Calculated properties

Cr23C6 [Fm-3m], calcium atom occupying a chromium lattice site (CaCr) (12-fold site), sublattice concentration 1/23
functional: HSE06
substitution energy: 1.47 eV

Mg14ZnGa [P-6m2], neutral zinc-on-magnesium antisite defect (ZnMg) (next to 1 Ga, 10 Mg and 1 Zn), 48-atom supercell, referenced to the pure elements
functional: PBEsol
formation energy: 0.09 eV

InAlSb2 [R3m], (11-20) surface, 11.2 Å film
functional: PBEsol+D3
valence band maximum below the vacuum level: 4.63 eV

SrPdF6 [R-3], oxygen atom occupying a fluorine lattice site (OF), sublattice concentration 1/24
functional: PBEsol
substitution energy: 2.94 eV

Ta4W3(010) [Cm], 4.8 Å slab
functional: HSE06
remark: doubtful: it includes the strain energy of another functional's geometry
surface energy σ: 3.54 J/m^2

ZnO [R3m], neutral vacancy on the oxygen sublattice (VO) (site 1 of 3), supercell size: 24 atoms, chemical potential limit: O-rich
functional: LDA
remark: doubtful: it includes the strain energy of another functional's geometry
formation energy: 4.44 eV

Pb5Sn2Se7 [P-1], antimony atom occupying a tin lattice site (SbSn), sublattice concentration 1/4
functional: SCAN+rVV10
remark: doubtful: it includes the strain energy of another functional's geometry
substitution energy: 0.91 eV

BaAgGa6 [P4/mmm], neutral nitrogen interstitial (N_i), 32-atom supercell, referenced to the pure elements
functional: r²SCAN+D3(BJ)
remark: doubtful: it includes the strain energy of another functional's geometry
formation energy: 0.15 eV

In2Al3N5 [I-4m2], neutral Al-on-In antisite, 50-atom cell, from the pure elements
functional: PBEsol
formation energy: -2.93 eV

Sc3Ru2IrAl3 [P-62m]
functional: r2SCAN
E_f: -0.75 eV atom⁻¹

Hf6PtSe2(10-10) [P-62m], 12.8 Å slab
functional: HISS
DOS near EF (about ±0.2 eV): 0.512 states/eV per atom

hexagonal InGaO3 [P6_3/mmc], tantalum atom occupying a gallium lattice site (TaGa), sublattice concentration 1/6
functional: r2SCAN
remark: doubtful: the k-mesh, or the interpolation on it, may be too coarse
mean dopant–neighbour distance over the 5 closest atoms: 1.950 angstrom